Computed values

Q: What does HISS give for a pair made of Si substituting for Hf and C substituting for O in monoclinic hafnium oxide [P21/c] (O site with 4 Hf ligands, mean bond length 2.20 Å, net spin moment 1 μB when the charge is +1 and 0 μB when it is 0) (remark: it has rearranged away from the named sites; one charge is never the lowest (negative U); such values missed their lab check)?
A: The energy released on relaxing charge state +1 from the equilibrium geometry of charge state 0 to its own is 1.31 eV, the S (q = +1, from the q = 0 geometry) is 34, the effective vibrational energy ħΩ of the charge +1 state along the +1/0 configuration coordinate is 33 meV, the energy released on relaxing charge state 0 from the equilibrium geometry of charge state +1 to its own is 1.23 eV, the S (q = 0, from the q = +1 geometry) is 34 and the effective vibrational energy ħΩ of the charge 0 state along the +1/0 configuration coordinate is 31 meV.